First-principles data

When the reaction Al(hfac)(CH3)2* → Al(CH3)2* + hfac* on Ru(0001) (hfac: hexafluoroacetylacetonate) is calculated with RPBE//rev-vdW-DF2 (remark: only an estimate, as no saddle converged; further bonds break past the saddle), the energy of the transition state relative to the gas-phase reactant is 1.02 eV.
We ran rev-vdW-DF2 on N$_2$H$_4$(ads) → 2 NH$_2$(ads) on Mo(110) with 7.1 preadsorbed F atoms per nm² (1.12 nm² surface supercell) (remark: this method missed its lab check on clean surfaces' barriers; the layer rearranges into a higher form than its reference, and a lower one may exist; any barrier to entering the layer is left out) and found that its energy of the transition state relative to the gas-phase reactant is -1.34 eV.